Calculated properties

Calculations on FeCo3B2 (space group Fmm2, no. 42) with PET-OMat-S (machine-learned potential) yield a wavenumber of the lowest-lying optical phonon at the Brillouin zone centre (negative if imaginary) of 151.2 1/cm.